Calculated properties

4H-SiC, (B(C)–S(C)) defect complex, 4H polytype, charge -1, on the C site with 4 Si at 1.88 to 1.90 Å and the C site with 4 Si at 1.89 Å, atom: S with 4 Si at 2.14 to 2.46 Å, part of the defect
functional: HSE06 ΔSCF on r2SCAN geometries
remark: such values missed their lab check, which had only other elements
core-level S 2p binding-energy shift (relative to S on C's site at charge +2): -1.94 eV

amorphous HfO2 on single-layer WS2, S atom (bonded to 3 W at 2.38 to 2.39 Å; 3.0 Å from the defect's centre; 1.6 Å into the monolayer WS2 from the interface) at an O dangling bond (backed by two Hf) with Cl in place of the O (charge 0; 1.0 Å into the amorphous HfO2 from the interface) in a stack
functional: PBEsol ΔSCF on HSE06+D3(BJ) geometries
remark: atoms' shifts narrowly missed their lab check; one small model of the interface
core-level S 2p binding-energy shift (relative to the mean line inside the monolayer WS2 without the defect): -0.09 eV
initial-state part of the S 2p shift (relative to the mean line inside the monolayer WS2 without the defect): -0.08 eV
final-state (screening) part of the S 2p shift (relative to the mean line inside the monolayer WS2 without the defect): -0.01 eV

amorphous Al2O3 on monolayer MoS2, added S atom (bonded to 3 Al at 2.23 to 2.38 Å; 1.0 Å into the amorphous Al2O3 from the interface) at S on O's site (charge 0; 1.0 Å into the amorphous Al2O3 from the interface) in a stack
functional: PBEsol ΔSCF on HSE06+D3(BJ) geometries
remark: atoms' shifts narrowly missed their lab check; one small model of the interface; includes this model's interface dipole
core-level S 2p binding-energy shift (relative to the mean line inside the monolayer MoS2 without the defect): -1.70 eV
initial-state part of the S 2p shift (relative to the mean line inside the monolayer MoS2 without the defect): -2.55 eV
final-state (screening) part of the S 2p shift (relative to the mean line inside the monolayer MoS2 without the defect): 0.85 eV